TiSi<sub>2</sub> [Cmcm, no. 63], added P atom, Si-site kick-out, with the displaced Si kept in the cell by r2SCAN → distance of the P defect from the nearest ideal Si lattice position 0.37 Å
Ni(CH<sub>3</sub>C(O)CHC(CH<sub>2</sub>)O) adsorbate on NiAl(100) with Al termination by rev-vdW-DF2 → net adsorbate charge (Bader partitioning of the electron density) -4.62 e, ΔΦ upon adsorption (1 adsorbate per 1.0 nm²) -0.33 eV, upper end of the adsorbate's harmonic vibrational spectrum 3022 cm-1
hydrolysis of the Zn–Se bond in the ZnSe cluster model Zn(OH)(H<sub>2</sub>O)<sub>2</sub>-SeH by H2O in aqueous solution, hydrolytic cleavage in neat water with 3 additional explicit waters by ωB97M-V/C-PCM//B3LYP-D4 (remark: this method missed its lab check; includes the metal's uptake of water; the metal may hold too few waters) → Gibbs free energy of association of the separated reactants into the reactant complex at 25 °C -22.8 kJ/mol, Gibbs free energy of activation for Zn–Se bond cleavage at 25 °C relative to the separated reactants 37.6 kJ/mol, free energy of the product complex with respect to the isolated reactants at 25 °C 34.4 kJ/mol
transition state for conversion of TiI4 and CH3SH into Ti(CH3S)I3 and HI by homogeneous vapor-phase protonolysis, singlet path by ωB97X-D3(BJ) → imaginary frequency ν‡ (absolute value) 318 cm-1, sum of Hirshfeld atomic charges Σq over the fragment from reactant 1 -0.08 e
the reactant complex of the gas-phase protolysis VCl4 + CH3CH(CH3)OH → V(CH3CH(CH3)O)Cl3 + HCl, doublet by ωB97M-V//ωB97X-D3(BJ) (remark: not checked against measurements) → enthalpy minus the summed enthalpies of the isolated reactants, all at 298 K -53.9 kJ/mol
the aqueous cleavage of the Ge-O bond of Ge(SiH3)3-OH (a cluster model of SiGe) by H3PO4, 3 further explicit waters, etchant at 1 mol/L, an alternative to the lowest path found, associative path by ωB97M-V/C-PCM//B3LYP-D4 (remark: this method missed its lab check; rough, as a constrained structure stands in for a saddle) → ΔG‡ at 25 °C (maximum rise in G from the reactants or any prior minimum) 56.9 kJ/mol
amorphous In-Ga-Zn oxide (In:Ga:Zn = 1:3:2), O atom (neighbours Ga at 1.92 Å (which has 4 O), Ga at 1.99 Å (4 O), Ga at 2.07 Å (5 O), Zn at 2.16 Å (4 O)), defect-free, quenched sample 5, 1 eV broadening, energy scale calibrated to ZnO's measured peak by LAK with a full core hole on r2SCAN geometries (remark: such values missed their lab check; a learned potential made the glass) → photon energy at which the O K-edge absorption cross section first reaches 0.25 Mb 532.82 eV, centre of gravity of the oxygen K-edge X-ray absorption spectrum over 528–548 eV 538.40 eV, X-ray absorption peak energy E<sub>p</sub> (O K edge, 1st of 2 peaks) 534.5 eV, energy position of oxygen K-edge XANES peak 2 of 2 537.3 eV
N2 adsorbed on a free monolayer of WS2, coverage 0.72 per nm², intact by r2SCAN+rVV10 → nearest nonbonded approach of adsorbate N to surface S 3.61 Å, largest change in N-N bond length on adsorption 0.001 Å
amorphous indium gallium zinc oxide with an atomic ratio of In:Ga:Zn = 4:2:3, In atom (with a share of the trapped electrons; neighbours O at 2.13, 2.18, 2.36, 2.38 and 2.58 Å; nearest metal In at 2.84 Å; 1.78 Å from the defect) at an O vacancy holding one H (charge -1; as H on metal; the missing O was bonded to 2 In and 1 Ga; nearest metals In at 1.8 Å, In at 1.8 Å, Ga at 2.1 Å, In at 3.1 Å and Ga at 3.2 Å) by r2SCAN (remark: such values missed their lab check, which had only other elements; a learned potential made the glass; it may ionize in a larger cell; metals trap two of the electrons, and in HSE06 such forms are almost never as stable as charge +1) → ¹¹⁵In quadrupolar coupling constant C_Q 226 MHz, EFG asymmetry parameter η 0.48
monoclinic ZrO<sub>2</sub>, tellurium substitutional on oxygen (TeO), charge +1, spin 1/2, on the O site with 3 Zr at a mean 2.09 Å, about C1 symmetry, nucleus: Zr with 6 O at 2.04 to 2.31 Å and 1 Te at 2.71 Å, 2.71 Å from the atom with the most spin by HSE06 (remark: this charge is never the stable one; the isotropic part lacks core polarization) → ⁹¹Zr anisotropic hyperfine coupling constant b (A∥ = a + 2b) -13.8 MHz
Ge(111):H (1 H per top Ge), etch step (*Ge)SiCl3 + HCl(g) → *GeH + SiCl4(g) (HCl breaking the last Si-Ge back bond), simulation box with 1.25 nm² in-plane area by r2SCAN+rVV10 → μ<sub>⊥</sub>(TS) − μ<sub>⊥</sub>(initial surface) per cell, positive toward the vacuum -0.24 e Å, partial atomic charge (Hirshfeld) of the reacting Ge in the transition structure 0.06 e, partial atomic charge (Hirshfeld) of the reacting Si in the transition structure 0.31 e, partial atomic charge (Hirshfeld) of the reacting Cl in the transition structure -0.19 e, partial atomic charge (Hirshfeld) of the reacting H in the transition structure -0.03 e, change in outward dipole moment per cell after the reaction step and removal of any gaseous product, relative to the surface before the step 0.19 e Å
a free-standing (110) film of 6 cation layers cut from rutile (P42/mnm) TiO2, 2×1 cell, bare, doped with 1 Ta for Ti and 1 N for O per 38 Å² cell, dopants in the outermost cation layer by one-shot HSE06 on r2SCAN+rVV10 orbitals and geometries (remark: the same calculation in r2SCAN+rVV10 missed its lab check) → Ta segregation energy relative to the central layer of the film, negative for favorable segregation -0.376 eV per Ta
wurtzite AlN [P6<sub>3</sub>mc, no. 186], germanium substitutional on aluminum adjacent to the aluminum vacancy (GeAl–VAl), charge +1, spin 3/2, about Cs symmetry, nucleus: Al with 4 N at 1.87 to 1.88 Å, 1.88 Å from the atom with the most spin, mean of 2 alike by HSE06 → integrated spin magnetization in the atom's Voronoi volume 0.001 electrons, spin-up minus spin-down s occupation in the atom's PAW sphere -0.003 electrons, l = 1 component of the spin population in the atom's PAW sphere -0.005 electrons, d-orbital spin population in the atom's PAW sphere 0.005 electrons
monoclinic HfO<sub>2</sub>, carbon substitutional on oxygen adjacent to a silicon substitutional on hafnium (CO–SiHf), 4-fold Hf-coordinated O site, mean distance 2.20 Å, total magnetic moment 1 μB for q = -1 and 0 μB for q = -2 by HSE06 (remark: one charge is never the lowest (negative U); such values missed their lab check) → E<sub>rel</sub> (q = -1, from the q = -2 geometry) 1.07 eV, dimensionless Huang–Rhys coupling constant S for the defect relaxing in charge state -1 from its charge -2 geometry 29, effective phonon energy ħΩ in charge state -1, along the -1/-2 configuration coordinate 31 meV, E<sub>rel</sub> (q = -2, from the q = -1 geometry) 1.09 eV, dimensionless Huang–Rhys coupling constant S for the defect relaxing in charge state -2 from its charge -1 geometry 28, effective phonon energy ħΩ in charge state -2, along the -1/-2 configuration coordinate 33 meV
solution reaction HCl + TiF<sub>3</sub>(OSi(OH)<sub>3</sub>) → Si(OH)<sub>4</sub> + TiF<sub>3</sub>Cl (solvent: water), pure water as a continuum only, non-dissociated solutes at 1 mol/L by PBE0-D3(BJ)/SMD//B3LYP-D4 (remark: checked against only a few measurements) → G(products) − G(reactants) at 25 °C -2.5 kJ/mol
elementary step CC(O)O* + * → CO<sub>2</sub>* + C* on Pt(111) by harmonic transition-state theory on optB88-vdW//rev-vdW-DF2 (remark: the same calculation in rev-vdW-DF2 missed its lab check on barriers) → log10 of the forward rate constant in s⁻¹ at 200 °C 10.2, log10 of the forward rate constant in s⁻¹ at 300 °C 10.9, log10 of the forward rate constant in s⁻¹ at 400 °C 11.5, log10 of the reverse rate coefficient in s⁻¹ per surface site at 300 °C, for unit coverages of the reacting species 2.4
Bi<sub>3</sub>SbTe<sub>6</sub> [R-3m, no. 166], zinc interstitial (Zn<sub>i</sub>), ordered alloy by r2SCAN+rVV10 with HSE06 band edges (remark: a further charge may be stable; a lower state may be missing; this method missed its lab check) → most positive stable charge state 2 e, minimum stable charge q<sub>min</sub> 0.00 e
zinc-blende GaAs [F-43m, no. 216], beryllium substitutional on gallium adjacent to a tin substitutional on gallium (BeGa–SnGa), q = 0 by r2SCAN → q<sub>Bader</sub>(Ga) averaged over 4 atoms 5.2 Å from the defect center 0.66 e, net Bader charge of one gallium atom located 5.9 Å from the centre of the defect 0.66 e, net Bader charge of one gallium atom located 6.1 Å from the centre of the defect 0.67 e
amorphous gallium zinc oxide with an atomic Ga:Zn ratio of 5:1, Ga atom (bonded to 5 O; 3.71 Å from the defect) at an O vacancy (charge +2; the missing O was bonded to 3 Ga; nearest metals Ga at 1.5 Å, Ga at 2.0 Å, Ga at 2.8 Å, Ga at 3.0 Å and Ga at 3.4 Å) by r2SCAN (remark: such values missed their lab check; a learned potential made the glass) → C_Q(⁷¹Ga) 19.3 MHz, EFG asymmetry parameter η 0.55
Σ13 (320)[001] symmetric tilt grain boundary in fcc Cu, laterally clamped tension normal to the boundary at 0 K, bicrystal with 50 sites, least width 3.6 Å, boundary spacing 13 Å, 450 eV energy cutoff, clean bicrystal length as gauge length, tension counted positive by RPBE → normal stress at 0% elongation -1.0 GPa, normal stress at 3% elongation 3.3 GPa, normal stress at 6% elongation 6.8 GPa, normal stress at 9% elongation 9.6 GPa, normal stress at 12% elongation 11.8 GPa, normal stress at 13.5% elongation 12.7 GPa
Si<sub>0.5</sub>Ge<sub>0.5</sub>(100) surface with OH bound to the Si atom and H to the Ge atom of each dimer, on alternating sides of the row, Cl atom (bonded to Ge of the surface) of reacted Cl2 (split into Cl (on Ge) and Cl (on Si)), areal coverage of 0.82 per square nanometer by HSE06 ΔSCF on r2SCAN+rVV10 geometries (remark: not checked against measurements; one random arrangement of the alloy; other products may be lower) → Cl 2p3/2 binding energy minus that of Cl bonded to Cl in gaseous Cl<sub>2</sub> -4.65 eV
gaseous Ga(SH), name: (sulfanyl)gallium by binary-encounter-Bethe (BEB) theory on G0W0 levels//ωB97X-D3(BJ) (remark: not checked against measurements) → total electron-impact ionization cross section Q<sub>ion</sub>(70 eV) 8.08 Å², total electron-impact ionization cross section Q<sub>ion</sub>(100 eV) 7.56 Å², total electron-impact ionization cross section Q<sub>ion</sub>(200 eV) 5.83 Å², total electron-impact ionization cross section Q<sub>ion</sub>(500 eV) 3.50 Å², total electron-impact ionization cross section Q<sub>ion</sub>(1000 eV) 2.19 Å²
beta-Ga<sub>2</sub>O<sub>3</sub>, hafnium substitutional on gallium adjacent to the gallium vacancy (HfGa–VGa), charge 0, spin 1, on the Ga site with 4 O at a mean 1.84 Å and the Ga site with 4 O at a mean 1.84 Å, about C2h symmetry, nucleus: O with 4 Ga at 1.88 to 2.10 Å, 2.77 Å from the atom with the most spin, mean of 4 alike by HSE06 → ¹⁷O Fermi contact term -1.78 MHz, anisotropic ¹⁷O hyperfine coupling constant b (A∥ = a + 2b) -2.17 MHz, C<sub>Q</sub>(¹⁷O) -2.30 MHz, EFG asymmetry parameter η 0.40, integrated spin magnetization in the atom's Voronoi volume 0.022 electrons, spin-up minus spin-down s occupation in the atom's PAW sphere 0.001 electrons
pristine (110) face of RuO<sub>2</sub>, ordered monolayer of the sulfonic acid C4H10O3S (R-SO3H → RSO3* + H*, R = butyl, H* on a surface anion), 2.55 × 10¹⁴ molecules/cm², 1 per cell by rev-vdW-DF2 (remark: not checked against measurements; r2SCAN+rVV10's magnetism here may be an artefact) → surface work function prior to functionalisation 5.68 eV